Formula, Symmetry, System, Method, Remark, Formation energy with Fermi level in mid gap [eV], Most stable charge with Fermi level in mid gap [e], Formation energy with Fermi level at valence band top (charge +3) [eV], Formation energy with Fermi level at valence band top (charge +2) [eV], Formation energy with Fermi level at valence band top (charge +1) [eV], Formation energy with Fermi level at valence band top (charge 0) [eV]
MgZn3Se4, P-43m, "Re on Mg's site, an ordered alloy, with the pure elements as reservoirs", HSE, a hybrid suits this metal reservoir poorly; not checked against measurements, 5.14, 1, 2.98, 3.12, 3.82, 5.47